Calculated properties

1. Ti₂VCN₂ (space group P3̄m1, no. 164), -1.6% axial strain in the [0001] direction: optB88-vdW (remark: doubtful) DOS near E_F (about ±0.2 eV) 0.465 states/eV per atom